We ran ωB97M-V/SMD//B3LYP-D4 with no outer waters on aqueous [SbF5]²⁻ (distorted square pyramidal, singlet) and found that its Sb IAO atomic charge is 1.70 e and its mean partial charge per fluorine ligand in the intrinsic atomic orbital basis is -0.74 e.
When [Sb(NH₂OH)(OH)₃] in water (seesaw, singlet, ligand bound by 1 amine N, protonated at O on N; ligand, in any protonation state: hydroxylamine) is calculated with ωB97M-V/SMD//B3LYP-D4 with no outer waters, the Sb IAO atomic charge is 1.58 e, the IAO fragment charge of the NH₂OH ligand is 0.07 e, the IAO group charge averaged over the hydroxide ligands is -0.55 e and the maximum hydrogen IAO charge is 0.392 e.